- Be3TbP3 (No. 148): r²SCAN nearest neighbours (Be–P) 2.21 Å, nearest neighbours (Tb–P) 2.79 Å
- NpCeRb2N4 (No. 10): r²SCAN nearest neighbours (Np–N) 2.07 Å, nearest neighbours (Ce–N) 2.34 Å, nearest neighbours (Rb–N) 3.00 Å
- SrLa2Pd (Cmcm): r²SCAN nearest neighbours (La–Pd) 2.97 Å, nearest neighbours (Sr–Pd) 3.32 Å
- Al5Ag2 (No. 166): r²SCAN nearest neighbours (Ag–Al) 2.79 Å, nearest neighbours (Al–Al) 2.79 Å
- ZnAu2Ca3 (No. 123): r²SCAN nearest neighbours (Ca–Au) 3.10 Å, nearest neighbours (Ca–Zn) 3.16 Å
- Rb4NaNp3O12 (I4/mmm): r2SCAN+U nearest neighbours (Np–O) 1.86 Å, nearest neighbours (Na–O) 2.46 Å, nearest neighbours (Rb–O) 3.06 Å
- C12H12N6O8 (No. 14): r2SCAN+rVV10 nearest neighbours (H–N) 1.03 Å, nearest neighbours (C–H) 1.08 Å, nearest neighbours (C–O) 1.22 Å, nearest neighbours (O–N) 1.29 Å
- VMn3P4 (Pm): r²SCAN nearest neighbours (Mn–P) 2.32 Å, nearest neighbours (V–P) 2.36 Å
- SrCuGa3 (Cmcm): r²SCAN nearest neighbours (Cu–Ga) 2.47 Å, nearest neighbours (Sr–Ga) 3.23 Å
- Ba5Sb4 (Cmce): r2SCAN+rVV10 nearest neighbours (Sb–Sb) 2.90 Å, nearest neighbours (Ba–Sb) 3.48 Å
- Zn4RhCa (No. 216): r²SCAN nearest neighbours (Zn–Zn) 2.52 Å, nearest neighbours (Rh–Zn) 2.98 Å, nearest neighbours (Ca–Zn) 2.99 Å
- C16H12CdO5 (No. 13): r2SCAN+rVV10 nearest neighbours (H–O) 0.98 Å, nearest neighbours (H–C) 1.08 Å, nearest neighbours (C–O) 1.26 Å, nearest neighbours (C–C) 1.34 Å, nearest neighbours (Cd–O) 2.23 Å
- YTi4Co5 (P4/mmm): r²SCAN nearest neighbours (Ti–Co) 2.52 Å, nearest neighbours (Y–Co) 2.93 Å
- Ni2TbGe2 (No. 139): r²SCAN nearest neighbours (Ni–Ge) 2.34 Å, nearest neighbours (Tb–Ge) 3.13 Å
- GaIn2RuBa (No. 123): r²SCAN nearest neighbours (Ru–Ga) 2.44 Å, nearest neighbours (Ru–In) 2.59 Å, nearest neighbours (Ba–In) 3.55 Å
- Ti3Fe4As4 (Pm): r²SCAN nearest neighbours (Fe–As) 2.37 Å, nearest neighbours (Ti–As) 2.54 Å
- Rh4La2GeP3 (No. 115): r²SCAN nearest neighbours (Rh–P) 2.39 Å, nearest neighbours (Rh–Ge) 2.43 Å, nearest neighbours (La–Ge) 3.19 Å
- T2 phase W5SiB2: r²SCAN nearest neighbours (B–B) 2.15 Å, nearest neighbours (W–B) 2.34 Å, nearest neighbours (W–Si) 2.57 Å
- AuNd2P3 (No. 62): r²SCAN nearest neighbours (P–P) 2.19 Å, nearest neighbours (Au–P) 2.45 Å, nearest neighbours (Nd–P) 2.92 Å
- Co2La5 (No. 15): r²SCAN nearest neighbours (La–Co) 2.34 Å
- FeTa2B2 (No. 127): r²SCAN nearest neighbours (B–B) 1.80 Å, nearest neighbours (Fe–B) 2.39 Å, nearest neighbours (Ta–B) 2.39 Å
- C15H16O3S (Pc): r2SCAN+rVV10 nearest neighbours (C–H) 1.08 Å, nearest neighbours (C–O) 1.36 Å, nearest neighbours (C–C) 1.38 Å, nearest neighbours (O–S) 1.50 Å
- Al3MnZr3Si2 (No. 189): r²SCAN nearest neighbours (Mn–Al) 2.54 Å, nearest neighbours (Al–Si) 2.58 Å, nearest neighbours (Zr–Mn) 2.78 Å
- Pt7RhB3 (No. 8): r²SCAN nearest neighbours (Rh–B) 2.12 Å, nearest neighbours (Pt–B) 2.14 Å
- Al4RhCaSi2 (No. 123): r²SCAN nearest neighbours (Si–Si) 2.36 Å, nearest neighbours (Rh–Al) 2.50 Å, nearest neighbours (Ca–Si) 3.14 Å
- C32H20Cl4F6N4NiS2 (No. 2): r2SCAN+rVV10 nearest neighbours (H–C) 1.08 Å, nearest neighbours (N–C) 1.17 Å, nearest neighbours (C–F) 1.32 Å, nearest neighbours (C–C) 1.38 Å, nearest neighbours (C–Cl) 1.77 Å, nearest neighbours (C–S) 1.77 Å
- ordered Zr1.5Ti0.5Pd (No. 99): r²SCAN nearest neighbours (Ti–Pd) 2.75 Å, nearest neighbours (Zr–Pd) 2.89 Å
- Rb3B12H12I (No. 166): r²SCAN nearest neighbours (B–H) 1.20 Å, nearest neighbours (Rb–H) 3.03 Å, nearest neighbours (H–I) 3.45 Å
- C13H19ClINO (No. 2): r2SCAN+rVV10 nearest neighbours (H–N) 1.04 Å, nearest neighbours (C–H) 1.08 Å, nearest neighbours (C–O) 1.22 Å, nearest neighbours (C–C) 1.38 Å, nearest neighbours (C–Cl) 1.74 Å, nearest neighbours (H–I) 2.59 Å
- Pd12Mg3Te (No. 123): r²SCAN nearest neighbours (Mg–Pd) 2.76 Å, nearest neighbours (Pd–Pd) 2.77 Å, nearest neighbours (Pd–Te) 2.80 Å
- VNi14Ga (P4/mmm): r²SCAN nearest neighbours (Ni–Ni) 2.45 Å, nearest neighbours (Ni–Ga) 2.48 Å, nearest neighbours (V–Ni) 2.48 Å
- AcK2RbCl6 (No. 14): r2SCAN+rVV10 nearest neighbours (Ac–Cl) 2.86 Å, nearest neighbours (K–Cl) 3.10 Å, nearest neighbours (Rb–Cl) 3.12 Å